DFT results

According to r2SCAN+rVV10, bis(cyclopentadienyl)ruthenium adsorbed on a full inhibitor layer of (dimethylamino)trimethylsilane (bound by SiMe3(NMe2) + H* → SiC3H9* + C2H7N; 0.7 per nm²) on methylated amorphous SiO2 (a model of SiOCH), with 2.8 Si-CH3 and 1.4 OH per nm² (1.45 nm² cell) (remark: one patch of a glass that a learned potential made; the slab may have a lower form) has a shortest distance from the molecule's H to the surface's O of 2.37 Å, a precursor Ru height above the top non-hydrogen atom of the undisturbed layer of 0.3 Å and a total Bader charge of the adsorbed molecule of 0.01 e.